First-principles data

Q: What does HSE give for a (101) film of SrNi4Sn2 (thickness ~8 Å, Pd replacing the outermost Ni atoms)?
A: The density of electronic states g(E) within roughly 0.2 eV on either side of the Fermi level is 0.389 states/eV per atom.

Q: What does SG4 give for the (10-10) surface of La4AuAg2Ga [R-3m] (7.6 Å film)?
A: The density of electronic states g(E) within roughly 0.2 eV on either side of the Fermi level is 1.130 states/eV per atom.

Task: estimate the HISS result for a (101) film of Ag2In (about 8 Å thick ({610} on the underlying cubic axes), with Au for the outermost In).
Answer: density of electronic states g(E) within roughly 0.2 eV on either side of the Fermi level 0.266 states/eV per atom

Task: estimate the GGA-PBEsol result for a CdSn4Se5(001) slab [I4/mmm] (14.7 Å thick film).
Answer: density of electronic states g(E) within roughly 0.2 eV on either side of the Fermi level 0.145 states/eV per atom

Task: estimate the rev-vdW-DF2 result for a Pd2AgCuIn(11-20) slab [R3m] (4.3 Å thick film).
Answer: density of electronic states g(E) within roughly 0.2 eV on either side of the Fermi level 0.673 states/eV per atom

Task: estimate the HSE result for a (100) film of SrCu2As2 (around 11 Å in thickness, indices relative to the ordered structure's axes, outermost Cu exchanged for Ag).
Answer: density of electronic states g(E) within roughly 0.2 eV on either side of the Fermi level 0.251 states/eV per atom

Q: What does HSE give for the (10-10) surface of Ti3Co2Ga3 [P-62m] (11.4 Å film)?
A: The density of electronic states g(E) within roughly 0.2 eV on either side of the Fermi level is 0.481 states/eV per atom.

Task: estimate the r²SCAN+SOC result for a Sc4Zr(110) slab [I4/m] (5.1 Å thick film).
Answer: density of electronic states g(E) within roughly 0.2 eV on either side of the Fermi level 2.200 states/eV per atom

Task: estimate the vdW-DF3-opt1 result for a TaW2Mo(010) slab [Imm2] (9.0 Å thick film) (remark: doubtful).
Answer: density of electronic states g(E) within roughly 0.2 eV on either side of the Fermi level 0.675 states/eV per atom

Q: What does rMS-RPBEl give for Mg4IrPtSi2 [P-6m2]?
A: The density of electronic states g(E) within roughly 0.2 eV on either side of the Fermi level is 0.159 states/eV per atom.

Task: estimate the r²SCAN+SOC result for a TiNbSi4(100) slab [C2/m] (13.6 Å thick film).
Answer: density of electronic states g(E) within roughly 0.2 eV on either side of the Fermi level 0.546 states/eV per atom

Q: What does r²SCAN+SOC give for an YTe2(100) slab [P4/nmm] (19.7 Å thick film) (remark: doubtful)?
A: The density of electronic states g(E) within roughly 0.2 eV on either side of the Fermi level is 0.245 states/eV per atom.

Task: estimate the HSE result for a ZrTi3N4(100) slab [I4/mmm] (6.5 Å thick film).
Answer: density of electronic states g(E) within roughly 0.2 eV on either side of the Fermi level 0.279 states/eV per atom

Q: What does HSE give for a Nb2Pt3(001) slab [Immm] (14.2 Å thick film)?
A: The density of electronic states g(E) within roughly 0.2 eV on either side of the Fermi level is 0.822 states/eV per atom.

Q: What does HSE give for a (10-10) film of Mg2Ir3Sb (around 8 Å in thickness, indices relative to the ordered structure's axes, outermost Mg exchanged for Cd)?
A: The density of electronic states g(E) within roughly 0.2 eV on either side of the Fermi level is 0.466 states/eV per atom.

Task: estimate the GGA-PBEsol result for TiTaMnIr [F-43m].
Answer: density of electronic states g(E) within roughly 0.2 eV on either side of the Fermi level 1.141 states/eV per atom, average vF 2.665 10⁵ m/s, polycrystalline shear modulus in the Voigt-Reuss-Hill approximation 54.15 GPa, E_Hill 151.5 GPa, C11 284.7 GPa and C12 231.7 GPa

Task: estimate the DFT-LDA result for the (010) surface of MgZrNi2 [Amm2] (8.4 Å film).
Answer: density of electronic states g(E) within roughly 0.2 eV on either side of the Fermi level 0.818 states/eV per atom

Task: estimate the r²SCAN+D3(BJ)-ATM+SOC result for the (010) surface of Ta2Au [Fmmm] (10.6 Å film).
Answer: density of electronic states g(E) within roughly 0.2 eV on either side of the Fermi level 0.808 states/eV per atom

Q: What does GGA-PBEsol give for a samarium dihydride(110) slab [Fm-3m] (9.6 Å thick film)?
A: The density of electronic states g(E) within roughly 0.2 eV on either side of the Fermi level is 2.828 states/eV per atom, the spin polarization near the Fermi level is 96.15 % and the largest single-site spin moment (m_max) is 5.375 μ_B.

Task: estimate the r²SCAN result for Mg2ScCu [I4/mmm].
Answer: density of electronic states g(E) within roughly 0.2 eV on either side of the Fermi level 0.668 states/eV per atom

Q: What does GGA-PBEsol give for a PrFe2Si2(101) slab [I4/mmm] (7.3 Å thick film)?
A: The density of electronic states g(E) within roughly 0.2 eV on either side of the Fermi level is 1.932 states/eV per atom, the spin polarization near the Fermi level is 42.77 % and the largest single-site spin moment (m_max) is 1.801 μ_B.

Q: What does MS-B86bl give for a Sc4STe5(100) slab [C2/m] (8.4 Å thick film)?
A: The density of electronic states g(E) within roughly 0.2 eV on either side of the Fermi level is 0.207 states/eV per atom.

Task: estimate the HSE result for a Hf3Si2(101) slab [P4/mbm] (6.4 Å thick film).
Answer: density of electronic states g(E) within roughly 0.2 eV on either side of the Fermi level 0.639 states/eV per atom

Task: estimate the r²SCAN result for an AuCuZn2(100) slab [Pmmn] (8.8 Å thick film) (remark: doubtful).
Answer: density of electronic states g(E) within roughly 0.2 eV on either side of the Fermi level 0.375 states/eV per atom